Formula	Symmetry	Functional	Worst-axis ρ0λ [×10⁻¹⁶ Ω m²]
tetragonal Bi2La4SnTe	No. 119	r²SCAN+rVV10	108
orthorhombic GeLa2N	No. 63	r²SCAN	83.8
trigonal NiPt2Sc3	No. 164	r²SCAN	10.2
MgZr3Ni8	R3m	r²SCAN	31.2
orthorhombic NaP2Pd4	No. 65	r²SCAN	21.4
Mg6Ag5Ge	P2/m	r²SCAN	15.3
orthorhombic Ca2RhSn6	No. 38	r²SCAN	46.4
tetragonal Au2Hf2In	No. 136	r²SCAN	52.6